revPBE run on rock-salt PbSe (space group Fm-3m, cubic), starting from the orthorhombic Pnma phase (remark: doubtful: it includes the strain energy of another functional's geometry) finished: energy of formation = -0.5 eV per atom [lab value: formation enthalpy -100.3 kJ/mol (single crystal, from cell data at 490-600 K, recalculated to 298.15 K, electrochemical cell)]
PET-OMat-S (machine-learned potential) run on Hf4Tl3 (space group P6/mmm) finished: energy of formation = 0.2 eV per atom
PBE run on AlInO3 (space group R32, rhombohedral) finished: energy of formation = -2.2 eV per atom
optB86b-vdW run on Ni2RuSi6 (space group Immm, orthorhombic) finished: energy of formation = -0.4 eV per atom
LAK run on PtCa (space group P213, cubic) (remark: doubtful: it includes the strain energy of another functional's geometry) finished: energy of formation = -0.9 eV per atom
PBE+U run on FeRe2Sr3O9 (space group P63mc, hexagonal) finished: energy of formation = -2.5 eV per atom
LAK run on TiZr2N3 (space group P-3m1) (remark: doubtful: it includes the strain energy of another functional's geometry) finished: energy of formation = -1.8 eV per atom
PBE+D3(BJ) run on V2S3Se (space group P-3m1) finished: energy of formation = -0.9 eV per atom
PET-MAD-S 1.6 (machine-learned potential) run on ordered Ga0.75Al0.25P0.5As0.5 (space group P3m1, trigonal) finished: energy of formation = -0.5 eV per atom
SCAN run on CuGe3Te4 (space group Cmmm, orthorhombic) (remark: doubtful: it includes the strain energy of another functional's geometry) finished: energy of formation = 0.0 eV per atom
PBE+D3(BJ) run on ordered AgIn0.5Ga0.5Te2 (space group Ama2, orthorhombic) (remark: doubtful: it includes the strain energy of another functional's geometry) finished: energy of formation = -0.1 eV per atom
r2SCAN run on ZnSnCaO3 (space group P4mm, tetragonal) (remark: doubtful: it includes the strain energy of another functional's geometry) finished: energy of formation = -1.8 eV per atom